Computed values

gas-phase dissociative electron attachment e⁻ + BCl2(NHtBu) → BCl2 + NHtBu⁻
functional: CCSD(T)//ωB97X-D3(BJ)
remark: not checked against measurements
thermochemical threshold energy at 0 K: 4.76 eV

SiBr₃⁻ formation by electron impact on gas-phase Si₂Br₆ (ion-pair channel, with SiBr₃⁺ as co-product), parent molecule: hexabromodisilane
functional: CCSD(T)//ωB97X-D3(BJ)
remark: not checked against measurements
thermochemical threshold energy at 0 K: 7.67 eV

gas-phase electron-impact dissociative ionization of ScCl₃·py to ScCl₂·py⁺ + a neutral Cl atom, with 2 electrons outgoing, py: pyridine
functional: ωB97M-V//ωB97X-D3(BJ)
remark: not checked against measurements
thermochemical threshold energy at 0 K: 11.01 eV

gas-phase dissociative electron attachment e⁻ + WCl5(NHtBu) → WCl5⁻ + NHtBu
functional: B2GP-PLYP-D3(BJ)//ωB97X-D3(BJ)
remark: not checked against measurements
thermochemical threshold energy at 0 K: -0.72 eV

the gas-phase dissociative ionization e⁻ + SeCl(NHtBu) → SeCl⁺ + NHtBu + 2 e⁻
functional: PBE0-D3(BJ)//ωB97X-D3(BJ)
remark: not checked against measurements
thermochemical threshold energy at 0 K: 11.80 eV

gas-phase dissociative ionization e⁻ + Ru(CO)2(tBu-dad) → Ru(CO)(tBu-dad) + CO⁺ + 2 e⁻, tBu-dad: 1,4-di-tert-butyl-1,4-diazabutadiene
functional: r2SCAN-D4//ωB97X-D3(BJ)
remark: not checked against measurements; a ground state's spin is unsure
thermochemical threshold energy at 0 K: 15.88 eV

the gas-phase dissociative electron attachment e⁻ + BMe2(CH2Ph) → BMe(CH2Ph)⁻ + CH3
functional: B2GP-PLYP-D3(BJ)//ωB97X-D3(BJ)
remark: not checked against measurements
thermochemical threshold energy at 0 K: 4.15 eV

gas-phase dissociative ionization e⁻ + IrMe(CO)3 → IrMe(CO)2 + CO⁺ + 2 e⁻
functional: CCSD(T)//ωB97X-D3(BJ)
remark: not checked against measurements
thermochemical threshold energy at 0 K: 15.82 eV

gas-phase dissociative ionization e⁻ + Ti(GeH3)(NMe2)3 → Ti(NMe2)3 + GeH3⁺ + 2 e⁻
functional: r2SCAN-D4//ωB97X-D3(BJ)
remark: not checked against measurements
thermochemical threshold energy at 0 K: 10.70 eV

gas-phase dissociative ionization e⁻ + AuCl(PMe3) → Au(PMe3) + Cl⁺ + 2 e⁻
functional: CCSD(T)//ωB97X-D3(BJ)
remark: not checked against measurements
thermochemical threshold energy at 0 K: 17.52 eV

gas-phase dissociative ionization e⁻ + Se(NH2)(OtBu) → Se(NH2) + OtBu⁺ (rearranged) + 2 e⁻
functional: r2SCAN-D4//ωB97X-D3(BJ)
remark: not checked against measurements
thermochemical threshold energy at 0 K: 8.05 eV

gas-phase dissociative ionization e⁻ + Si(GeH3)(NMe2)3 → Si(GeH3)(NMe2)2 + NMe2⁺ (rearranged) + 2 e⁻
functional: ωB97M-V//ωB97X-D3(BJ)
remark: not checked against measurements
thermochemical threshold energy at 0 K: 9.81 eV